Calculated properties

r²SCAN run on S3SnSr (P63mc, #186) finished: hole eff. mass (directional harmonic avg.) = 0.696 m_e
GGA-PBEsol run on S4SbScSn, two-dimensional structure finished: hole eff. mass (directional harmonic avg.) = 0.296 m_e
GGA-PBE run on CdZn4S4Se (R3m), +6.75% shear strain between [1-100] and [0001] finished: hole eff. mass (directional harmonic avg.) = 0.425 m_e, E_strained − E_unstrained = 6.935 meV atom⁻¹, shear component of the stress tensor = 1.493 GPa
revTPSS run on As, sheet, +3% uniaxial strain in its plane, at right angles to a shortest lattice vector finished: hole eff. mass (directional harmonic avg.) = 0.150 m_e, E_strained − E_unstrained = 1.379 meV atom⁻¹, uniaxial stress (tension positive) = 0.367 N/m